We ran DFT-PBEsol on Hf4Zn2Cd5 [P2/m] and found that its density of states within about 0.4 eV of the Fermi energy is 0.733 states/eV per atom.
We ran r²SCAN+rVV10 on Mo2Te8TiW [No. 44] (ε_[010] = +2.4%, uniaxial) and found that its density of states within about 0.4 eV of the Fermi energy is 0.422 states/eV per atom, its E_strain is 1.267 meV/atom and its axial stress under uniaxial loading (tensile positive) is 0.759 GPa.
We ran DFT-PBEsol on Ca4Hf3RuO12 [P4/mmm] and found that its density of states within about 0.4 eV of the Fermi energy is 0.169 states/eV per atom, its spin polarization around the Fermi energy is -11.32 % and its highest spin moment of any atom is 1.254 μ_B.
We ran MS-B86bl on Mn3Pt [No. 115] (+3% (100) biaxial strain) and found that its density of states within about 0.4 eV of the Fermi energy is 0.666 states/eV per atom and its highest spin moment of any atom is 3.426 μ_B. As measured, unstrained Mn3Pt (Cu3Au type, Pm-3m) has an ordered moment of 3 μB (for Mn, 77 K, atomically ordered).
When Cu2GeS3 [No. 8] (Imm2 atomic arrangement) is calculated with DFT-r2SCAN, the density of states within about 0.4 eV of the Fermi energy is 0.109 states/eV per atom.
We ran LDA+SOC on NbS5Te3W3 [No. 156] and found that its density of states within about 0.4 eV of the Fermi energy is 0.301 states/eV per atom.
When HfScIr2 [Pm-3m] is calculated with DFT-PBEsol, the density of states within about 0.4 eV of the Fermi energy is 0.701 states/eV per atom, the maximum phonon frequency at Γ (simulation cell) is 295.2 cm⁻¹ and the ΔE relative to the Fm-3m configuration is 4.704 meV/atom.
When CoHfInPd [No. 129] is calculated with DFT (LDA) (remark: doubtful), the density of states within about 0.4 eV of the Fermi energy is 0.648 states/eV per atom, the spin polarization around the Fermi energy is -1.34 % and the highest spin moment of any atom is 0.620 μ_B.
We ran DFT-r2SCAN on Al7CaMgSr [No. 115] (at p = 4 GPa) and found that its density of states within about 0.4 eV of the Fermi energy is 0.225 states/eV per atom.
We ran rVV10 on MoZrSeTe3 [P3m1] and found that its density of states within about 0.4 eV of the Fermi energy is 0.373 states/eV per atom.
When Co2Fe9Ni [No. 123] is calculated with HSEsol, the density of states within about 0.4 eV of the Fermi energy is 0.294 states/eV per atom, the spin polarization around the Fermi energy is -28.85 % and the highest spin moment of any atom is 3.082 μ_B.
We ran DFT-PBEsol on Ta4Nb7 [P-1] (at 9 GPa) and found that its density of states within about 0.4 eV of the Fermi energy is 1.340 states/eV per atom.
When Sc5Ir6Al [Immm] is calculated with N12, the density of states within about 0.4 eV of the Fermi energy is 0.261 states/eV per atom.
We ran DFT-HSE06 on PbPt6Ta [No. 38] (-1% (100) biaxial strain) and found that its density of states within about 0.4 eV of the Fermi energy is 0.367 states/eV per atom.
When NPbScTi [No. 164] (ordered P-3m1 structure with 0% unlike-atom pairs) is calculated with optB86b-vdW, the density of states within about 0.4 eV of the Fermi energy is 0.505 states/eV per atom.
When LuNi2Si3 [No. 139] is calculated with DFT-PBEsol, the density of states within about 0.4 eV of the Fermi energy is 0.465 states/eV per atom.